Computed values

- orthorhombic CaSn2S5 (space group Pmmn, orthorhombic), neutral tin self-interstitial (Sn_i), 32-atom simulation cell, with respect to the elemental phases: r2SCAN+rVV10 (remark: doubtful: it includes the strain energy of another functional's geometry) ΔEf 0.05 eV
- Y3Sc2GaN6 (space group Cm), neutral Sc-on-Y antisite (site 3 of 3), 36-atom cell, from the pure elements: vdW-DF2 (remark: doubtful: it includes the strain energy of another functional's geometry) ΔEf -0.66 eV
- tetragonal Sr2AgZn (space group P4/mmm, tetragonal), neutral silver-site vacancy (V_Ag), 32-atom simulation cell, with respect to the elemental phases: DFT (PBEsol) ΔEf 0.55 eV
- tetragonal SrCoSi (space group P4/nmm, tetragonal), neutral silicon on the cobalt site (Si_Co), 24-atom simulation cell, with respect to the elemental phases: DFT (PBEsol) ΔEf 0.97 eV
- Y3ZrRh4 (space group P4/mmm), neutral Y vacancy (14-fold site), 32-atom cell, from the pure elements: PET-OMat-S (machine-learned potential) ΔEf 2.88 eV
- tetragonal La2Ni3ZnSi4 (space group P-4m2, tetragonal), neutral silicon-site vacancy (V_Si) (site 3 of 3), 30-atom simulation cell, with respect to the elemental phases: MACE-MPA-0 (machine-learned potential) ΔEf 2.00 eV
- Nb2Co3Cu (space group R-3m), neutral Nb vacancy, 24-atom cell, from the pure elements: PET-OMat-S (machine-learned potential) ΔEf 2.16 eV
- SnGe7C2 (space group I-4m2), neutral C-on-Ge antisite (site 4 of 4), 50-atom cell, from the pure elements: DFT (PBEsol) ΔEf -0.22 eV
- AuAsTe (space group Pnma), neutral As interstitial, 24-atom cell, from the pure elements: SOGGA (remark: doubtful: it includes the strain energy of another functional's geometry) ΔEf 0.69 eV
- tetragonal La2Ir4CuGa3 (space group P-4m2, tetragonal), neutral iridium-site vacancy (V_Ir) (site 1 of 3), 30-atom simulation cell, with respect to the elemental phases: DFT (PBEsol) ΔEf 1.43 eV
- monoclinic SnSi3 (space group Pm, monoclinic), neutral silicon-site vacancy (V_Si) (site 2 of 9), Si-rich environment, 24 atoms per supercell: HSE06 hybrid DFT (remark: doubtful: it includes the strain energy of another functional's geometry) ΔEf 1.24 eV
- monoclinic CaCu4In8 (space group C2/m, monoclinic), neutral indium-site vacancy (V_In) (site 2 of 4), 26-atom simulation cell, with respect to the elemental phases: HSE06 hybrid DFT (remark: doubtful: it includes the strain energy of another functional's geometry) ΔEf 0.27 eV
- ZnAl4O7 (space group C2/c), neutral H interstitial, 48-atom cell, from the pure elements: TPSS (remark: doubtful: it includes the strain energy of another functional's geometry) ΔEf 2.82 eV
- La2Pt4GeSi3 (space group P-4m2), neutral N interstitial, 30-atom cell, from the pure elements: HSE06 hybrid DFT (remark: doubtful: it includes the strain energy of another functional's geometry) ΔEf 0.59 eV
- tetragonal TiTaCo2Al4 (space group P4mm, tetragonal), neutral titanium on the tantalum site (Ti_Ta), 32-atom simulation cell, with respect to the elemental phases: HSE06 hybrid DFT (remark: doubtful: it includes the strain energy of another functional's geometry) ΔEf -0.45 eV
- hexagonal BaPd2Al9 (space group P6/mmm, hexagonal), neutral aluminum-site vacancy (V_Al) (2-fold site), 24-atom simulation cell, with respect to the elemental phases: TM (remark: doubtful: it includes the strain energy of another functional's geometry) ΔEf 0.52 eV